Calculated properties

According to DFT (PBE), the (100) surface of HfTiSi2 (Pmn21) (3.7 Å film) has a density of states within about 0.2 eV of the Fermi level of 0.708 states/eV per atom. At the PW91 level, the rock-salt indium arsenide (001) surface (No. 225) (14.1 Å film) shows a density of states within about 0.2 eV of the Fermi level of 0.668 states/eV per atom. At the PBE+D3(BJ) level, a 2D sheet of PtAsBr (No. 156) (4 layers) (remark: doubtful) shows a density of states within about 0.2 eV of the Fermi level of 0.177 states/eV per atom. At the rSCAN level, the C40 tantalum digermanide (0001) surface (13.6 Å film) shows a density of states within about 0.2 eV of the Fermi level of 0.588 states/eV per atom.